r²SCAN predicts that substitutional carbon (C_O) with additional hydrogen near the a-HfO2/a-InGa3Zn2O8 heterointerface (0.1 Å deep in a-HfO2, measured from interface 1) (remark: one site in one model; includes a wider rearrangement of the stack; the passivant doesn't stay bonded at the defect; not checked against measurements) has an E_bind (> 0 if bound) relative to interstitial H 4.9 Å into amorphous InGa3Zn2O8, EF at VBM (a-InGa3Zn2O8) of -0.79 eV, a binding energy of H relative to interstitial H at 4.9 Å into the amorphous InGa3Zn2O8, positive for bound, EF at the a-InGa3Zn2O8 midgap of -0.79 eV and an E_bind (> 0 if bound) relative to interstitial H 4.9 Å into amorphous InGa3Zn2O8, EF at CBM (a-InGa3Zn2O8) of -0.79 eV.